First-principles data

the gas-phase silylation TaI5 + SiH4 → Ta(SiH3)I4 + HI by ωB97X-D3(BJ) => Ta-I distance (reacting bond in the first reactant) 2.61 Å, Ta-I Mayer bond order (reacting bond in the first reactant) 1.26, Hirshfeld charge on the Ta in the first reactant 0.34 e, H-Si distance (reacting bond in the second reactant) 1.48 Å, H-Si Mayer bond order (reacting bond in the second reactant) 0.96
the reactant complex of the gas-phase ligand exchange TaI5 + Al(C2H5)3 → Ta(C2H5)I4 + Al(C2H5)2I, singlet by ωB97X-D3(BJ) => Ta-I distance (bond that the reaction breaks) 2.76 Å, Ta-I Mayer bond order (bond that the reaction breaks) 0.95, Al-C distance (bond that the reaction breaks) 2.00 Å, Al-C Mayer bond order (bond that the reaction breaks) 0.86, Ta-C distance (bond that the reaction forms) 2.77 Å, Ta-C Mayer bond order (bond that the reaction forms) 0.31
metathesis reaction TaI5 + Si2H6 → TaHI4 + SiH3SiH2I in the gas phase by ωB97X-D3(BJ) => Ta-I distance (reacting bond in the first reactant) 2.61 Å, Ta-I Mayer bond order (reacting bond in the first reactant) 1.26, Hirshfeld charge on the Ta in the first reactant 0.34 e, Si-H distance (reacting bond in the second reactant) 1.49 Å, Si-H Mayer bond order (reacting bond in the second reactant) 0.95, Hirshfeld charge on the Si at the reaction site in the second reactant 0.2 e
the gas-phase ligand exchange TaI5 + SiH2Cl2 → TaHI4 + SiHCl2I by ωB97X-D3(BJ) => Ta-I distance (reacting bond in the first reactant) 2.61 Å, Ta-I Mayer bond order (reacting bond in the first reactant) 1.26, Hirshfeld charge on the Ta in the first reactant 0.34 e, Si-H distance (reacting bond in the second reactant) 1.47 Å, Si-H Mayer bond order (reacting bond in the second reactant) 0.94, Hirshfeld charge on the Si in the second reactant 0.35 e
transition state for the gas-phase ligand-exchange reaction TaI5 + AlH3 → TaHI4 + AlH2I, step 2 of the 2-step path with 2S+1 = 1 by ωB97X-D3(BJ) => Ta-I distance (bond that the reaction breaks) 2.90 Å, Ta-I Mayer bond order (bond that the reaction breaks) 0.63, Al-H distance (bond that the reaction breaks) 1.86 Å, Al-H Mayer bond order (bond that the reaction breaks) 0.24, Ta-H distance (bond that the reaction forms) 1.78 Å, Ta-H Mayer bond order (bond that the reaction forms) 0.65
gas-phase TaI5 + CH3 → TaI4 + CH3I abstraction transition state, doublet pathway by ωB97X-D3(BJ) => Ta-I distance (breaking bond) 2.63 Å, Ta-I Mayer bond order (breaking bond) 1.22, C-I distance (forming bond) 2.81 Å, C-I Mayer bond order (forming bond) 0.25